According to LAK on r2SCAN geometries, an O atom (bonded to 2 In, 1 Ga and 1 Zn; 3.14 Å from the defect) at an O vacancy holding two H (charge +2; as one H on metal and a hydroxyl; the missing O was bonded to 2 In and 1 Zn; nearest metals In at 2.0 Å, In at 2.3 Å, Zn at 2.7 Å, Ga at 3.4 Å and Ga at 3.6 Å) in InGaZnO4 in the amorphous phase (remark: such values missed their lab check; a learned potential made the glass; the structure isn't a minimum in HSE06) has a quadrupole coupling C_Q of ¹⁷O of -2.49 MHz. At the ωB97M-V//ωB97X-D3(BJ) level, the gas-phase dissociative electron attachment e⁻ + Sn(OMe)4 → Sn(OMe)3 + OCH3⁻ (remark: not checked against measurements) shows a thermochemical threshold energy at 0 K of 1.58 eV. At the r2SCAN+rVV10 level, an O vacancy near the interface of monoclinic HfO2(001) on amorphous SiO2 (0.6 Å into the amorphous SiO2 from interface 1, total charge 0, reaction: the O vacancy + H2 → 2 H on its cations) (remark: one path at one site in one model; a lower spin state wasn't relaxed; not checked against measurements) shows a forward barrier of 0.33 eV and a reverse barrier of 1.80 eV. According to PBE0-D3(BJ)//ωB97X-D3(BJ), the gas-phase dissociation GaMe2(OPh) → GaMe(OPh) + CH3 (remark: not checked against measurements) has a bond dissociation energy at 0 K of 3.12 eV.